Calculated properties

* RhCp(CO)2 adsorbed on Rh(100): rev-vdW-DF2 (remark: this method missed its lab check; an adsorbate's ring lies on the surface, and has nearly left its metal) E<sub>ad</sub> (negative = bound) -4.12 eV, formation energy taking Rh(s), CH<sub>4</sub>(g), H<sub>2</sub>O(g) and H<sub>2</sub>(g) as the reference states 6.04 eV
* hexafluorobutadiene adsorbed on chlorinated rutile TiO2(110), with 2.6 terminal Cl and 2.6 bridging Cl per nm², coverage 0.87 per nm², intact: HSE06-D3//r2SCAN+rVV10 (remark: not checked against measurements; depends on the slab's thickness) energy of adsorption, negative when adsorption is favorable -0.88 eV